First-principles data

crystal & symmetry & case & method & remark & result \\
\hline
Co3Cu & - & (11-20) film, about 7 Å thick ({110} on the underlying cubic axes) & GGA-PBEsol & - & density of states within about 0.2 eV of the Fermi level 1.026 states/eV per atom; spin polarisation near the Fermi level -67.70 %; largest spin moment on one atom 1.855 μB \\
hexagonal intermetallic Mg₃Ir₂RhGa₃ & P6̄2m, #189 & - & LDA & doubtful & density of states within about 0.2 eV of the Fermi level 0.377 states/eV per atom \\
tetragonal intermetallic TaW₆ & I4/mmm, #139 & (100)-oriented surface, 4.8 Å film & HSE & - & density of states within about 0.2 eV of the Fermi level 0.834 states/eV per atom \\
trigonal intermetallic Nb₂W₄Mo₃ & P3̄m1, #164 & (0001)-oriented surface, 8.2 Å film & LDA & - & density of states within about 0.2 eV of the Fermi level 0.879 states/eV per atom \\
H-phase Ti₂AlN & - & - & LDA & - & density of states within about 0.2 eV of the Fermi level 0.462 states/eV per atom \\
Pd5Sn & Cmmm & (010) surface, 11.4 Å film & rev-vdW-DF2 & - & density of states within about 0.2 eV of the Fermi level 0.948 states/eV per atom \\
MnAl2Ge & - & (001) film, about 8 Å thick (on the ordered crystal's own axes), with In for the outermost Al & BEEF-vdW & - & density of states within about 0.2 eV of the Fermi level 0.640 states/eV per atom; spin polarisation near the Fermi level -57.52 %; largest spin moment on one atom 2.413 μB \\
trigonal intermetallic Ti₄Nb₃Pt₂ & P3̄m1, #164 & (0001)-oriented surface, 8.4 Å film & LDA & - & density of states within about 0.2 eV of the Fermi level 1.890 states/eV per atom \\
Ti2NbSb & P4/mmm & (110) surface, 7.3 Å film & TM & - & density of states within about 0.2 eV of the Fermi level 1.212 states/eV per atom \\
tetragonal ordered TaW₀.₅Mo₀.₅ & P4/mmm, #123 & - & HSE & - & density of states within about 0.2 eV of the Fermi level 0.614 states/eV per atom; mean Fermi velocity 7.684 10⁵ m/s \\
UIr3 & Pm-3m & (111) surface, 4.6 Å film & HSEsol & - & density of states within about 0.2 eV of the Fermi level 1.064 states/eV per atom \\
trigonal PdNi₃GeSi & P3m1, #156 & (112̄0)-oriented surface, 7.9 Å film & r2SCAN+rVV10 & - & density of states within about 0.2 eV of the Fermi level 0.592 states/eV per atom \\
Ba4InO & - & (001) film, about 9 Å thick (on the ordered crystal's own axes), with Sr for the outermost Ba & r²SCAN & - & density of states within about 0.2 eV of the Fermi level 0.878 states/eV per atom \\
trigonal SrLaPd₂As₂ (strontium lanthanum palladium arsenide) & P3̄m1, #164 & (112̄0)-oriented surface, 6.5 Å film & GGA-PBEsol & - & density of states within about 0.2 eV of the Fermi level 0.905 states/eV per atom \\
L21 ScNi₂Al & - & (110)-oriented surface, 6.3 Å film & HSE & doubtful & density of states within about 0.2 eV of the Fermi level 0.547 states/eV per atom \\
V4MoIr5 & P4/mmm & (110) surface, 5.8 Å film & GGA-PBEsol & - & density of states within about 0.2 eV of the Fermi level 1.189 states/eV per atom \\